optB86b-vdW run on ZrTl₂Br₆ (R-3), lead atom occupying a thallium lattice site (Pb_{Tl}), 1/8 substitution finished: net spin moment of the cell = 0.996 μB, largest spin moment on one atom = 0.191 μB
r²SCAN run on 2H-YCuO2 (P63/mmc), As substituting for O, 1 in 16 finished: net spin moment of the cell = 1 μB, largest spin moment on one atom = 0.222 μB
r²SCAN run on RuScBa₂O₆ (Fm-3m), neutral scandium interstitial (Scᵢ), periodic cell with 30 atoms (remark: not the ground state) finished: net spin moment of the cell = 6 μB, largest spin moment on one atom = 1.632 μB
r2SCAN+rVV10 run on Hg₂CrCs₂Br₄ (I4/mmm), aluminum atom occupying a mercury lattice site (Al_{Hg}), 1/8 substitution finished: net spin moment of the cell = 17 μB, largest spin moment on one atom = 3.879 μB
r²SCAN run on KGeH3 (P21/m), Sb substituting for Ge, 1 in 6 (remark: doubtful: two programs disagree under PBEsol) finished: net spin moment of the cell = 1 μB
LAK run on GaCo₂AgF₈ (Cmmm), neutral hydrogen interstitial defect (Hᵢ), periodic cell with 24 atoms (remark: not the ground state) finished: net spin moment of the cell = 11.07 μB, largest spin moment on one atom = 2.601 μB
TM run on thallium tin trichloride (P-1), bismuth atom occupying a tin lattice site (Bi_{Sn}), 1/6 substitution finished: net spin moment of the cell = 1 μB, largest spin moment on one atom = 0.423 μB
r²SCAN run on LaZrNO2 (Pnma), C substituting for N, 1 in 8 (remark: doubtful) finished: net spin moment of the cell = 0.333 μB, largest spin moment on one atom = 0.165 μB
LDA+U run on cristobalite-type germania (P4₁2₁2), iron atom occupying a germanium lattice site (Fe_{Ge}), 1/8 substitution finished: net spin moment of the cell = 4.001 μB, largest spin moment on one atom = 3.620 μB
N12 run on Co₃MnMgO₈ (C2), neutral manganese interstitial (Mnᵢ), periodic cell with 26 atoms (remark: doubtful: the moment doesn't fit the electron count, so bands are partly filled on this k-mesh) finished: net spin moment of the cell = 10.87 μB, largest spin moment on one atom = 3.425 μB
GGA-PBEsol run on SrMn2Sb2 (P-3m1), Sn substituting for Sb, 1 in 12 (remark: doubtful) finished: net spin moment of the cell = 0.111 μB, largest spin moment on one atom = 3.797 μB
SCAN run on lithium orthotantalate (P2/c), neutral lithium monovacancy (V_{Li}) (site 6 of 6), periodic cell with 48 atoms finished: net spin moment of the cell = 1 μB, largest spin moment on one atom = 0.161 μB
r²SCAN run on Cu₂SiO₃ (Cmc2₁), gallium atom occupying a silicon lattice site (Ga_{Si}), 1/6 substitution finished: net spin moment of the cell = 1 μB, largest spin moment on one atom = 0.110 μB
r²SCAN run on sodium strontium orthoborate (P2₁/c), neutral boron monovacancy (V_{B}), periodic cell with 48 atoms finished: net spin moment of the cell = 3 μB, largest spin moment on one atom = 0.964 μB
HSE06 run on MoNbSeTe₃ (P3m1), vanadium atom occupying a niobium lattice site, 1/4 substitution finished: net spin moment of the cell = 2.004 μB, largest spin moment on one atom = 1.946 μB
r²SCAN run on Ga₆N₂P₃As (P3m1), neutral nitrogen monovacancy (V_{N}) (site 1 of 2), periodic cell with 36 atoms (remark: doubtful) finished: net spin moment of the cell = 0.372 μB, largest spin moment on one atom = 0.031 μB
BLYP run on alpha-triphosphorus pentanitride (C2/c), carbon atom occupying a nitrogen lattice site (C_{N}) (site 2 of 3), 1/20 substitution finished: net spin moment of the cell = 1 μB, largest spin moment on one atom = 0.355 μB
LDA run on tusionite (MnB₂SnO₆), neutral tin monovacancy (V_{Sn}), periodic cell with 40 atoms finished: net spin moment of the cell = 16 μB, largest spin moment on one atom = 4.135 μB
GGA-PBEsol run on In₅RbS₈ (C2/m), phosphorus atom occupying a sulfur lattice site (P_{S}) (site 4 of 4), 1/16 substitution finished: net spin moment of the cell = 0.999 μB, largest spin moment on one atom = 0.284 μB
r2SCAN+rVV10 run on melilite-type FeBa₂Ge₂O₇, neutral iron monovacancy (V_{Fe}), periodic cell with 48 atoms finished: net spin moment of the cell = 14 μB, largest spin moment on one atom = 3.815 μB
r²SCAN run on C40 CrSi2 (P6222), Pt substituting for Si, 1 in 18 (remark: doubtful) finished: net spin moment of the cell = 2 μB, largest spin moment on one atom = 0.548 μB
GGA-PBEsol run on orthorhombic CaTiO3 (Pnma), Mo substituting for Ti, 12.5% Mo (remark: doubtful) finished: net spin moment of the cell = 0.444 μB
GGA-PBEsol run on wurtzite-stannite HgCu₂SiS₄, iron atom occupying a copper lattice site (Fe_{Cu}), 1/8 substitution finished: net spin moment of the cell = 3.074 μB, largest spin moment on one atom = 2.519 μB
PBEsol+D3(BJ) run on Cs2TeCl4Br2 (I4/mmm), neutral Cs vacancy, 36-atom cell (remark: doubtful) finished: net spin moment of the cell = 0.000 μB, largest spin moment on one atom = 0.000 μB
GGA-PBEsol run on Zr2TiAl (Fm-3m), Ta substituting for Zr, 1 in 16 (remark: doubtful) finished: net spin moment of the cell = 10.94 μB
mBEEF run on BaAl2O4 (Ama2), neutral Al vacancy, 42-atom cell finished: net spin moment of the cell = 3 μB, largest spin moment on one atom = 0.676 μB
GGA-PBEsol run on ZrBa₂GeO₆ (Fm-3m), aluminum atom occupying a germanium lattice site (Al_{Ge}), 1/4 substitution (remark: doubtful) finished: net spin moment of the cell = 0.296 μB, largest spin moment on one atom = 0.026 μB
r2SCAN+rVV10 run on h-tungsten(VI) oxide (P6₃/mcm), neutral oxygen monovacancy (V_{O}) (next to 1 W), periodic cell with 24 atoms (remark: doubtful) finished: net spin moment of the cell = 0.420 μB, largest spin moment on one atom = 0.054 μB
r²SCAN run on RbCs₃Te₂ (P-4m2), neutral cesium monovacancy (V_{Cs}) (site 2 of 3), periodic cell with 24 atoms finished: net spin moment of the cell = 1 μB, largest spin moment on one atom = 0.159 μB
GGA-PBEsol run on Y2Zr2O7 (C2/m), N substituting for O (4-fold site), 1 in 21 finished: net spin moment of the cell = 1 μB, largest spin moment on one atom = 0.601 μB
r2SCAN+rVV10 run on aluminum niobate (P2/c), zinc atom occupying an aluminum lattice site (Zn_{Al}), 1/8 substitution finished: net spin moment of the cell = 0.995 μB, largest spin moment on one atom = 0.079 μB
LDA run on kyanite (Al₂SiO₅), bismuth atom occupying a silicon lattice site (Bi_{Si}) (site 1 of 2), 1/4 substitution finished: net spin moment of the cell = 0.998 μB, largest spin moment on one atom = 0.169 μB